First-principles data

We ran LAK ΔSCF on r²SCAN geometries on an In atom (with a share of the trapped electrons; neighbours O at 2.14, 2.30 and 2.44 Å; nearest metal Zn at 3.24 Å; 3.88 Å from the defect) at interstitial H (charge -1; as a hydroxyl; nearest metals Ga at 2.3 Å, Zn at 2.5 Å, Ga at 2.7 Å, Ga at 2.8 Å and Zn at 3.0 Å) in low-density amorphous InGaZnO$_{4}$ (4.75 g/cm³) (remark: not checked against measurements; a learned potential made the glass; it may ionize in a larger cell; metals trap two of the electrons, and in HSE06 such forms are almost never as stable as charge +1; includes a lasting rearrangement of the glass; without the cell's charged background, about 0.2 eV higher per unit of positive charge) and found that its In 3d XPS binding energy shift vs. the mean over In atoms in the defect-free film is -1.08 eV. We ran LAK ΔSCF on r²SCAN geometries on an In atom (neighbours O at 2.05, 2.05, 2.08 and 2.08 Å; nearest metal In at 3.38 Å; 2.23 Å from the defect) at an O vacancy (charge +2; the missing O was bonded to 3 In and 1 Ga; nearest metals In at 2.2 Å, Ga at 2.3 Å, In at 2.3 Å, In at 2.8 Å and Ga at 3.1 Å) in amorphous In-Ga mixed oxide with a molar In-to-Ga ratio of 3:1 (remark: not checked against measurements; a learned potential made the glass; without the cell's charged background, about 0.2 eV higher per unit of positive charge) and found that its In 3d XPS binding energy shift vs. the mean over In atoms in the defect-free film is 0.44 eV. When an In atom (neighbours O at 2.04, 2.05, 2.09, 2.13 and 2.21 Å; nearest metal Ga at 2.99 Å; 3.76 Å from the defect) at an O vacancy (charge +2; the missing O was bonded to 4 In; nearest metals In at 2.2 Å, In at 2.2 Å, In at 2.7 Å, In at 3.4 Å and In at 3.7 Å) in a-In–Ga–Zn–O with cation ratio In:Ga:Zn = 4:1:1 is calculated with r²SCAN ΔSCF (remark: not checked against measurements; a learned potential made the glass; includes a lasting rearrangement of the glass; without the cell's charged background, about 0.2 eV higher per unit of positive charge), the In 3d XPS binding energy shift vs. the mean over In atoms in the defect-free film is -0.64 eV. We ran LAK ΔSCF on r²SCAN geometries on an In atom (neighbours O at 2.13, 2.15, 2.16 and 2.17 Å; H at 1.82 Å; nearest metal In at 3.17 Å; 1.82 Å from the defect) at an O vacancy holding one H (charge -1; as H on metal; the missing O was bonded to 3 In; nearest metals In at 2.1 Å, In at 2.2 Å, In at 2.3 Å, In at 2.6 Å and In at 3.6 Å) in a-In–Ga–Zn–O with cation ratio In:Ga:Zn = 10:1:1 (remark: not checked against measurements; a learned potential made the glass; it may ionize in a larger cell; metals trap two of the electrons, and in HSE06 such forms are almost never as stable as charge +1; without the cell's charged background, about 0.2 eV higher per unit of positive charge) and found that its In 3d XPS binding energy shift vs. the mean over In atoms in the defect-free film is 0.37 eV.